Relaxed structures from a DFT study of an ordered monolayer of the thiol C10H5F17S (R-SH → RS* + H*, R = 1H,1H,2H,2H-perfluorodecyl, H* on a surface anion) on bare tetragonal SrTiO3(001), TiO2-ended

They can include metastable forms, forms that only their symmetry keeps from distorting, and reference structures, such as a clean host or a free molecule. Many lattices were held, and may come from another functional. Learned potentials proposed many of the starting structures, and made any amorphous part.

A slab (10 C, 17 F, 5 H, 32 O, 1 S, 8 Sr and 12 Ti atoms), relaxed in rev-vdW-DF2 with the first 20 atoms held:
85
Lattice="5.5023 0 0 0 11.0046 0 0 0 42" pbc="T T F"
O 1.368 1.44 1.019
O 4.113 1.425 1.011
O 1.376 4.192 1.007
O 4.133 4.176 1
O 1.368 6.943 1.019
O 4.113 6.927 1.011
O 1.376 9.694 1.007
O 4.133 9.678 1
Ti 2.747 2.672 1.094
Ti 5.495 5.42 1.092
Ti 2.747 8.175 1.094
Ti 5.495 10.922 1.092
Sr 5.501 2.709 2.84
Sr 2.739 5.46 2.839
Sr 5.501 8.211 2.84
Sr 2.739 10.963 2.839
O 5.492 0.015 2.94
O 2.755 2.787 2.94
O 5.492 5.518 2.94
O 2.755 8.289 2.94
O 1.511 6.756 4.847
O 1.518 1.265 4.872
O 4.259 1.549 4.905
Ti 2.751 2.677 4.908
O 1.239 4.026 4.926
Ti 0.003 5.457 4.902
O 4.263 7.041 4.912
Ti 2.75 8.204 4.893
O 1.236 9.496 4.912
O 4 4.293 4.982
O 3.965 9.767 4.985
Ti 5.495 10.954 4.991
O 0.024 0.055 6.85
Sr 0.003 2.668 6.949
O 2.673 2.733 6.889
Sr 2.758 5.461 6.89
O 0.076 5.653 6.911
O 2.644 8.128 6.907
Sr 0.01 8.295 6.898
Sr 2.749 10.995 6.969
O 4.163 4.108 8.746
Ti 5.474 5.393 8.744
Ti 2.854 8.282 8.743
O 4.137 9.601 8.727
O 4.043 1.387 8.758
Ti 2.769 2.675 8.762
O 1.414 4.27 8.792
O 4.014 6.853 8.84
O 1.403 9.671 8.767
O 1.293 1.45 8.91
Ti 0.079 10.972 9.021
O 1.166 7.073 9.299
H 0.54 7.725 9.688
H 0.277 2.536 10.971
F 2.774 3.049 11.192
F 3.192 5.633 11.17
S 5.189 10.75 11.342
H 1.966 0.583 11.507
F 0.557 5.011 11.534
F 2.987 7.967 11.88
C 1.021 0.782 12.038
C 0.65 2.268 11.973
C 1.844 3.138 12.263
C 2.683 5.647 12.427
C 1.488 4.647 12.482
F 0.998 7.364 12.636
H 5.356 2.501 12.701
C 2.338 7.164 12.781
H 1.156 0.479 13.084
F 3.642 5.181 13.287
F 2.541 2.713 13.367
F 0.896 4.743 13.711
F 3.074 9.932 13.777
C 2.797 7.613 14.213
F 4.157 7.522 14.258
F 1.062 9.253 14.436
C 2.406 9.078 14.606
F 2.25 6.763 15.134
F 3.803 0.597 15.766
F 1.603 0.566 15.87
C 2.744 9.464 16.089
C 2.739 0.004 16.348
F 3.98 8.999 16.434
F 1.816 8.898 16.912
F 2.802 0.223 17.68
